The vacancy-Al pair (VN–AlSi) in sinoite (disilicon dinitride oxide) was studied in HSE06 (remark: Al_Si–v_N can rearrange into a lower defect; v_N(0) can rearrange into a lower defect; v_N can rearrange into a lower defect), where its association energy for Fermi level in the middle of the gap (positive means attraction) equals 1.44 eV and its association energy for neutral defects (positive means attraction) equals 3.96 eV.

The O-Zr pair (Oᵢ–Zr_Hf) in ferroelectric orthorhombic hafnium dioxide was studied in HSE06 (remark: the host may rearrange around Zr_Hf–O_i(+2); the host may rearrange around O_i(+2)), where its association energy for (Zr_Hf-Oᵢ)⁺² from Zr_Hf⁰ + Oᵢ⁺² (positive means attraction) equals -0.07 eV.